Calculated properties

HSE06+SOC run on YSc₃O₆ (Ia3̄), negative charge carriers (e⁻) finished: Seebeck coefficient at room temperature and a carrier concentration of 1e+18 cm⁻³ = -500 μV K⁻¹, Seebeck coefficient at room temperature and a carrier concentration of 1e+19 cm⁻³ = -304 μV K⁻¹, Seebeck coefficient at room temperature and a carrier concentration of 1e+20 cm⁻³ = -127 μV K⁻¹, Seebeck coefficient at room temperature and a carrier concentration of 1e+21 cm⁻³ = -32 μV K⁻¹
r2SCAN+SOC run on melilite-type Ba₂ZnGe₂OS₆, negative charge carriers (e⁻) finished: Seebeck coefficient at room temperature and a carrier concentration of 1e+18 cm⁻³ = -340 μV K⁻¹, Seebeck coefficient at room temperature and a carrier concentration of 1e+19 cm⁻³ = -157 μV K⁻¹, Seebeck coefficient at room temperature and a carrier concentration of 1e+20 cm⁻³ = -46 μV K⁻¹
r2SCAN+SOC run on Ca₇H₁₂Cl₂ (P6̄), hole transport (remark: The holes are so heavy that they may hop rather than move in bands, which the calculation assumes) finished: Seebeck coefficient at room temperature and a carrier concentration of 1e+18 cm⁻³ = 759 μV K⁻¹, Seebeck coefficient at room temperature and a carrier concentration of 1e+19 cm⁻³ = 561 μV K⁻¹, Seebeck coefficient at room temperature and a carrier concentration of 1e+20 cm⁻³ = 362 μV K⁻¹, Seebeck coefficient at room temperature and a carrier concentration of 1e+21 cm⁻³ = 162 μV K⁻¹
r2SCAN+SOC run on K2NaInP2 (Ibam), holes finished: Seebeck coefficient at room temperature and a carrier concentration of 1e+18 cm⁻³ = 593 μV K⁻¹, Seebeck coefficient at room temperature and a carrier concentration of 1e+19 cm⁻³ = 395 μV K⁻¹, Seebeck coefficient at room temperature and a carrier concentration of 1e+20 cm⁻³ = 201 μV K⁻¹, Seebeck coefficient at room temperature and a carrier concentration of 1e+21 cm⁻³ = 66 μV K⁻¹
r2SCAN+SOC run on TaNiP (Pnma), hole transport (remark: The undoped crystal's own electrons and holes change the coefficient by 10 μV/K or more up to 10²¹ per cm³ at 300 K, up to 10²¹ at 600 K and up to 10²¹ at 900 K, and the second set's often at heavier doping and lower temperature too. Those values hang on the overlap, and on giving electrons and holes the same relaxation time. r2SCAN can close a real gap. HSE06 gives these bands no gap) finished: Seebeck coefficient at room temperature and a carrier concentration of 1e+18 cm⁻³ = 23 μV K⁻¹, Seebeck coefficient at room temperature and a carrier concentration of 1e+19 cm⁻³ = 24 μV K⁻¹, Seebeck coefficient at room temperature and a carrier concentration of 1e+20 cm⁻³ = 30 μV K⁻¹, Seebeck coefficient at room temperature and a carrier concentration of 1e+21 cm⁻³ = 41 μV K⁻¹
HSE06+SOC run on KMgP (P4/nmm), negative charge carriers (e⁻) finished: Seebeck coefficient at room temperature and a carrier concentration of 1e+18 cm⁻³ = -301 μV K⁻¹, Seebeck coefficient at room temperature and a carrier concentration of 1e+19 cm⁻³ = -126 μV K⁻¹, Seebeck coefficient at room temperature and a carrier concentration of 1e+20 cm⁻³ = -36 μV K⁻¹
HSE06+SOC run on Bi3TaO7 (C2221), holes finished: Seebeck coefficient at room temperature and a carrier concentration of 1e+18 cm⁻³ = 683 μV K⁻¹, Seebeck coefficient at room temperature and a carrier concentration of 1e+19 cm⁻³ = 485 μV K⁻¹, Seebeck coefficient at room temperature and a carrier concentration of 1e+20 cm⁻³ = 292 μV K⁻¹, Seebeck coefficient at room temperature and a carrier concentration of 1e+21 cm⁻³ = 118 μV K⁻¹
r2SCAN+SOC run on BiZn2VO6 (P-1), electrons finished: Seebeck coefficient at room temperature and a carrier concentration of 1e+18 cm⁻³ = -732 μV K⁻¹, Seebeck coefficient at room temperature and a carrier concentration of 1e+19 cm⁻³ = -534 μV K⁻¹, Seebeck coefficient at room temperature and a carrier concentration of 1e+20 cm⁻³ = -336 μV K⁻¹, Seebeck coefficient at room temperature and a carrier concentration of 1e+21 cm⁻³ = -143 μV K⁻¹
r2SCAN+SOC run on AgP15 (P-1), holes (remark: The undoped crystal's own electrons and holes change the coefficient by 10 μV/K or more up to 10¹⁸ per cm³ at 900 K, and the second set's often at heavier doping and lower temperature too. Those values hang on the gap, and on giving electrons and holes the same relaxation time. r2SCAN usually makes a gap too narrow. HSE06 gives these bands a gap of 1.64 eV) finished: Seebeck coefficient at room temperature and a carrier concentration of 1e+18 cm⁻³ = 583 μV K⁻¹, Seebeck coefficient at room temperature and a carrier concentration of 1e+19 cm⁻³ = 386 μV K⁻¹, Seebeck coefficient at room temperature and a carrier concentration of 1e+20 cm⁻³ = 200 μV K⁻¹, Seebeck coefficient at room temperature and a carrier concentration of 1e+21 cm⁻³ = 38 μV K⁻¹
r2SCAN+SOC run on La₃TaO₇ (Cmmm), negative charge carriers (e⁻) finished: Seebeck coefficient at room temperature and a carrier concentration of 1e+18 cm⁻³ = -606 μV K⁻¹, Seebeck coefficient at room temperature and a carrier concentration of 1e+19 cm⁻³ = -409 μV K⁻¹, Seebeck coefficient at room temperature and a carrier concentration of 1e+20 cm⁻³ = -219 μV K⁻¹, Seebeck coefficient at room temperature and a carrier concentration of 1e+21 cm⁻³ = -52 μV K⁻¹
r2SCAN+SOC run on BaSr2(AsO4)2 (R-3m), electrons finished: Seebeck coefficient at room temperature and a carrier concentration of 1e+18 cm⁻³ = -383 μV K⁻¹, Seebeck coefficient at room temperature and a carrier concentration of 1e+19 cm⁻³ = -194 μV K⁻¹, Seebeck coefficient at room temperature and a carrier concentration of 1e+20 cm⁻³ = -59 μV K⁻¹
r2SCAN+SOC run on Cs₂SnI₆ double perovskite, hole transport (remark: The undoped crystal's own electrons and holes change the coefficient by 10 μV/K or more up to 10¹⁸ per cm³ at 300 K, up to 10¹⁹ at 600 K and up to 10²⁰ at 900 K, and the second set's often at heavier doping and lower temperature too. Those values, of which some even have their sign reversed, hang on the gap, and on giving electrons and holes the same relaxation time. r2SCAN usually makes a gap too narrow. HSE06 gives these bands a gap of 0.64 eV) finished: Seebeck coefficient at room temperature and a carrier concentration of 1e+18 cm⁻³ = 388 μV K⁻¹, Seebeck coefficient at room temperature and a carrier concentration of 1e+19 cm⁻³ = 338 μV K⁻¹, Seebeck coefficient at room temperature and a carrier concentration of 1e+20 cm⁻³ = 162 μV K⁻¹, Seebeck coefficient at room temperature and a carrier concentration of 1e+21 cm⁻³ = 66 μV K⁻¹
r2SCAN+SOC run on CaZr(BO₃)₂ (R3̄), negative charge carriers (e⁻) finished: Seebeck coefficient at room temperature and a carrier concentration of 1e+18 cm⁻³ = -681 μV K⁻¹, Seebeck coefficient at room temperature and a carrier concentration of 1e+19 cm⁻³ = -483 μV K⁻¹, Seebeck coefficient at room temperature and a carrier concentration of 1e+20 cm⁻³ = -288 μV K⁻¹, Seebeck coefficient at room temperature and a carrier concentration of 1e+21 cm⁻³ = -117 μV K⁻¹
r2SCAN+SOC run on Y₂AgP₂O (C2/m), hole transport (remark: The undoped crystal's own electrons and holes change the coefficient by 10 μV/K or more up to 10¹⁹ per cm³ at 300 K, up to 10²⁰ at 600 K and up to 10²⁰ at 900 K, and the second set's often at heavier doping and lower temperature too. Those values, of which some even have their sign reversed, hang on the gap, and on giving electrons and holes the same relaxation time. r2SCAN usually makes a gap too narrow. HSE06 gives these bands a gap of 0.35 eV) finished: Seebeck coefficient at room temperature and a carrier concentration of 1e+18 cm⁻³ = 69 μV K⁻¹, Seebeck coefficient at room temperature and a carrier concentration of 1e+19 cm⁻³ = 273 μV K⁻¹, Seebeck coefficient at room temperature and a carrier concentration of 1e+20 cm⁻³ = 129 μV K⁻¹, Seebeck coefficient at room temperature and a carrier concentration of 1e+21 cm⁻³ = 30 μV K⁻¹
r2SCAN+SOC run on PbB₂O₃F₂ (P31m), hole transport finished: Seebeck coefficient at room temperature and a carrier concentration of 1e+18 cm⁻³ = 735 μV K⁻¹, Seebeck coefficient at room temperature and a carrier concentration of 1e+19 cm⁻³ = 538 μV K⁻¹, Seebeck coefficient at room temperature and a carrier concentration of 1e+20 cm⁻³ = 344 μV K⁻¹, Seebeck coefficient at room temperature and a carrier concentration of 1e+21 cm⁻³ = 170 μV K⁻¹
HSE06+SOC run on ZnGa₃ON₃ (P1), hole transport finished: Seebeck coefficient at room temperature and a carrier concentration of 1e+18 cm⁻³ = 607 μV K⁻¹, Seebeck coefficient at room temperature and a carrier concentration of 1e+19 cm⁻³ = 410 μV K⁻¹, Seebeck coefficient at room temperature and a carrier concentration of 1e+20 cm⁻³ = 225 μV K⁻¹, Seebeck coefficient at room temperature and a carrier concentration of 1e+21 cm⁻³ = 86 μV K⁻¹
r2SCAN+SOC run on zircon-type ErVO₄, hole transport finished: Seebeck coefficient at room temperature and a carrier concentration of 1e+18 cm⁻³ = 716 μV K⁻¹, Seebeck coefficient at room temperature and a carrier concentration of 1e+19 cm⁻³ = 518 μV K⁻¹, Seebeck coefficient at room temperature and a carrier concentration of 1e+20 cm⁻³ = 321 μV K⁻¹, Seebeck coefficient at room temperature and a carrier concentration of 1e+21 cm⁻³ = 142 μV K⁻¹
HSE06+SOC run on RhPS4 (P-1), electrons finished: Seebeck coefficient at room temperature and a carrier concentration of 1e+18 cm⁻³ = -569 μV K⁻¹, Seebeck coefficient at room temperature and a carrier concentration of 1e+19 cm⁻³ = -373 μV K⁻¹, Seebeck coefficient at room temperature and a carrier concentration of 1e+20 cm⁻³ = -190 μV K⁻¹, Seebeck coefficient at room temperature and a carrier concentration of 1e+21 cm⁻³ = -67 μV K⁻¹
HSE06+SOC run on wurtzite BeTe, hole transport finished: Seebeck coefficient at room temperature and a carrier concentration of 1e+18 cm⁻³ = 366 μV K⁻¹, Seebeck coefficient at room temperature and a carrier concentration of 1e+19 cm⁻³ = 184 μV K⁻¹, Seebeck coefficient at room temperature and a carrier concentration of 1e+20 cm⁻³ = 82 μV K⁻¹
HSE06+SOC run on Na₂SO₄ (Cmcm), hole transport finished: Seebeck coefficient at room temperature and a carrier concentration of 1e+18 cm⁻³ = 653 μV K⁻¹, Seebeck coefficient at room temperature and a carrier concentration of 1e+19 cm⁻³ = 455 μV K⁻¹, Seebeck coefficient at room temperature and a carrier concentration of 1e+20 cm⁻³ = 262 μV K⁻¹, Seebeck coefficient at room temperature and a carrier concentration of 1e+21 cm⁻³ = 102 μV K⁻¹
HSE06+SOC run on Sr₅Ge₃ (I4/mcm), negative charge carriers (e⁻) finished: Seebeck coefficient at room temperature and a carrier concentration of 1e+18 cm⁻³ = 37 μV K⁻¹, Seebeck coefficient at room temperature and a carrier concentration of 1e+19 cm⁻³ = 33 μV K⁻¹, Seebeck coefficient at room temperature and a carrier concentration of 1e+20 cm⁻³ = -19 μV K⁻¹, Seebeck coefficient at room temperature and a carrier concentration of 1e+21 cm⁻³ = -25 μV K⁻¹
HSE06+SOC run on Hg₂CdSe₂S (Cmc2₁), negative charge carriers (e⁻) finished: Seebeck coefficient at room temperature and a carrier concentration of 1e+18 cm⁻³ = -151 μV K⁻¹, Seebeck coefficient at room temperature and a carrier concentration of 1e+19 cm⁻³ = -48 μV K⁻¹
r2SCAN+SOC run on NbO₂ (P2₁/c), hole transport (remark: The undoped crystal's own electrons and holes change the coefficient by 10 μV/K or more up to 10¹⁸ per cm³ at 300 K, up to 10²⁰ at 600 K and up to 10²¹ at 900 K, and the second set's often at heavier doping and lower temperature too. Those values, of which some even have their sign reversed, hang on the gap, and on giving electrons and holes the same relaxation time. r2SCAN usually makes a gap too narrow. HSE06 gives these bands a gap of 0.99 eV) finished: Seebeck coefficient at room temperature and a carrier concentration of 1e+18 cm⁻³ = 454 μV K⁻¹, Seebeck coefficient at room temperature and a carrier concentration of 1e+19 cm⁻³ = 516 μV K⁻¹, Seebeck coefficient at room temperature and a carrier concentration of 1e+20 cm⁻³ = 326 μV K⁻¹, Seebeck coefficient at room temperature and a carrier concentration of 1e+21 cm⁻³ = 153 μV K⁻¹
HSE06+SOC run on GeBr₂F₁₀ (P2₁/c), negative charge carriers (e⁻) finished: Seebeck coefficient at room temperature and a carrier concentration of 1e+18 cm⁻³ = -590 μV K⁻¹, Seebeck coefficient at room temperature and a carrier concentration of 1e+19 cm⁻³ = -392 μV K⁻¹, Seebeck coefficient at room temperature and a carrier concentration of 1e+20 cm⁻³ = -201 μV K⁻¹, Seebeck coefficient at room temperature and a carrier concentration of 1e+21 cm⁻³ = -60 μV K⁻¹